DFT results

When Mg4NbS4O in Cm, No. 8 is calculated with HSE06 (remark: doubtful: the cell and its end members may not have kept one structure), the mixing energy relative to Mg4NbO5 and Mg4NbS5 in the I4/m structure is 89.24 meV per atom.